DFT results

With DFT (PBEsol), we obtain for Mg2TiO4 (magnesium orthotitanate) [P-3m1] a theoretical band gap Eg of 4.41 eV.
Calculations on MgHg3S2Te2 [R3m] ((0001)-plane biaxial strain: -2%) with DFT (PBEsol) yield an average volume per atom of 28.7 A^3/atom.
With SCAN0, we obtain for SrPbTi2SnO8 [Cm] (in the SrCaTi2SnO8 lattice) a theoretical minimum direct band gap of 4.327 eV.
Calculations on TiGeO4 [Cmmm] (P = 10 GPa) with DFT (r2SCAN) yield a wavenumber of the lowest-lying optical phonon at the Brillouin zone centre (negative if imaginary) of 124.6 cm⁻¹, a κl,avg (300 K) of 31.97 W/m·K and a mean κ_lat of the monoisotopic crystal at T = 300 K of 32.81 W/m·K.
Calculations on CuInC4N4 [P-43m] with DFT (r2SCAN) yield a formation enthalpy of 0.35 eV/atom.
With DFT (r2SCAN), we obtain for Pb3Hg2SSe4 [R3m] (remark: without LO-TO splitting) a top zone-centre optical mode of 217 cm⁻¹.
With DFT (r2SCAN), we obtain for MgZn5S3Se3 [P3m1] (ε_biax = +2.4% in the (0001) plane, all other strains zero) an E(ε) − E(0) of 11.84 meV atom⁻¹ and an average in-plane stress (tensile positive) of 3.457 GPa.
With DFT (r2SCAN), we obtain for RbKPdCl4 [Pmmm] an average volume per atom of 31.0 A^3/atom.
Calculations on Pt4Ag [R-3m] with hybrid DFT (HSE06) yield a theoretical band gap Eg of 0.00 eV.
Calculations on PtCuAl2 [I4/mmm] with hybrid DFT (HSE06) yield a theoretical band gap Eg of 0.00 eV.
With PET-OMAD-S (machine-learned potential), we obtain for In2Ga5N4As3 [Cm] an average volume per atom of 16.6 A^3/atom.
Calculations on BSb [P63mc] with DFT (r2SCAN) yield a cell length a of 3.694 Å, a lattice constant c of 6.102 Å, a calculated density of 6.105 g/cm³, an average nearest-neighbor distance of 2.267 Å and an average distance between Sb and its 4 nearest neighbours of 2.271 Å.
Calculations on W2Mo2Al3Pt [Cmm2] with DFT (PBEsol) yield an average volume per atom of 15.1 A^3/atom.
With DFT (r2SCAN), we obtain for MgB2GeN4 [I-42m] (P = 8 GPa) a static dielectric constant κ of 10.6.
Calculations on RbBiSeTe [R3m] with r2SCAN+rVV10 yield a formation enthalpy of -0.82 eV/atom.
Calculations on Y2AlInO6 [Cm] with DFT (PBEsol) yield a formation enthalpy of -2.99 eV/atom.
With DFT (r2SCAN), we obtain for BaMgGa2Al [I-4m2] an average volume per atom of 23.9 A^3/atom.
With PET-OMAD-S (machine-learned potential), we obtain for WVPd4 [P4/mmm] a polycrystalline shear modulus in the Voigt-Reuss-Hill approximation of 87.03 GPa, a Hill-averaged Young's modulus of 229.3 GPa, an elastic stiffness constant C11 of 361.0 GPa, an elastic stiffness constant C12 of 106.1 GPa, an elastic stiffness constant C13 of 162.4 GPa and an elastic stiffness constant C33 of 302.2 GPa.
With CAM-B3LYP, we obtain for wolframite indium niobate (shear strain of +1.5% between the [100] and [010] directions) a theoretical band gap Eg of 8.07 eV.
With HSEsol, we obtain for Ti2NiAu [P4mm] ((100)-plane biaxial strain: +1.2%) a density of states within about 0.2 eV of the Fermi energy of 0.472 states/eV per atom, a Fermi velocity averaged over the Fermi surface of 4.345 10⁵ m/s, an E(ε) − E(0) of 2.797 meV atom⁻¹ and an average in-plane stress (tensile positive) of 2.523 GPa.
Calculations on CuAl2PS2 [I-4m2] with hybrid DFT (HSE06) yield a theoretical band gap Eg of 2.30 eV.
With DFT (PBEsol), we obtain for Li2Ca2Br5Cl [P1] a hole eff. mass (directional harmonic avg.) of 1.202 m0, a polycrystalline shear modulus in the Voigt-Reuss-Hill approximation of 10.85 GPa, a Hill-averaged Young's modulus of 28.36 GPa, a maximum zone-centre phonon frequency ω_max of the modelled cell of 277.1 cm⁻¹, a LiCaCl3–LiCaBr3 mixing energy (R3c endmembers as reference) of 3.062 meV atom⁻¹ and a polycrystalline Poisson's ratio ν (Hill average) of 0.307.
With MACE-MPA-0 (machine-learned potential), we obtain for Mg3ZnO4 [Pm-3m] (-4.5% strain applied along the [111] axis) an E(ε) − E(0) of 17.64 meV atom⁻¹ and an applied uniaxial stress (σ > 0 for tension) of -12.52 GPa.
With DFT (PBEsol), we obtain for Fr2Na6Te3Se [Fmm2] (remark: without LO-TO splitting) a top zone-centre optical mode of 196 cm⁻¹.